Cu1 Nb1 Ti2 in Fm-3m
functional: DFT (PBEsol)
electron-phonon resistivity at 300 K: 37.9 μΩ cm

MoPtTe4 in P-3m1
functional: MACE-MPA-0 (machine-learned potential)
remark: doubtful: it includes the strain energy of another functional's geometry
ΔH$_{f}$: -0.17 eV/atom

In1 Rh2 Sn3 in Fmm2
functional: DFT (r2SCAN)
lowest zone-center optical phonon frequency (negative if imaginary): 83.53 cm^-1

Ru2IrNi2Al5 in P4mm, +3% uniaxial strain along [100], other dimensions held
functional: rVV10
DOS near E$_{F}$ (about ±0.2 eV): 0.433 states/eV per atom